Compound & Case & Method & Remark & Result \\
\hline
reconstructed bare m-HfO$_{2}$ (001), with O swapped for 2 F at 0.9 nm⁻² & recoil ejection of Hf from the surface, kick along the outward normal to Hf, 5 Hf-O and 1 Hf-F bonds to the surface, 1.20 Å below the highest atom, 1.06 nm² cell at 0 K & PBEsol on r2SCAN geometries & not checked against measurements & neutral Hf removal energy at frozen geometry 25.07 eV \\
S/Mo(110) at a coverage of 10.7 atoms/nm² & recoil ejection of S from the surface, momentum imparted along the outward normal to the topmost atom, S, held to the surface by 3 S-Mo bonds, 0.84 nm² surface cell at 0 K & r2SCAN meta-GGA & this method missed its lab check on differences between elements' cohesive energies & neutral S removal energy at frozen geometry 5.22 eV \\